Simulation summary

When rhodium replacing silicon at the Shockley partial of 90° character in Si (Fd-3m, cubic) (Burgers vector 1/6⟨112⟩, line along ⟨110⟩, glide plane (111), core structure: glide set, with the double-period reconstruction, one defect per 15.4 Å of line) is calculated with DFT (r2SCAN), the nearest-neighbor distance of Rh at the dislocation core, charge state -1 is 2.27 Å, the Löwdin Q(Rh), core site, charge state -1 is 0.18 e, the separation between the most favourable binding site and the centre of the dislocation core in charge state -1 is 0.9 Å and the excess Voronoi volume, in the undecorated dislocation core, of the lowest-energy site for defect charge -1 is 0.8 %.